DFT results

[r2SCAN+rVV10] monoclinic Bi4MgS7 (C2/m): total magnetic moment per atom = 0.00 μB per atom
[DFT-PBEsol] monoclinic NaLaMgTeO6 (P2_1): total magnetic moment per atom = 0.00 μB per atom
[DFT-r2SCAN] monoclinic Sr16Hf7PoO32 (P2/m): total magnetic moment per atom = 0.00 μB per atom
[r2SCAN+U+rVV10] CuTaO4 (Imma): total magnetic moment per atom = 0.33 μB per atom